DFT results

| Formula | Space group | Method | Calculated VBM–CBM gap [eV] |
|---|---|---|---|
| Cl6 Er1 Na3 | P2_1/c, no. 14 | DFT-HSE06 | 5.33 |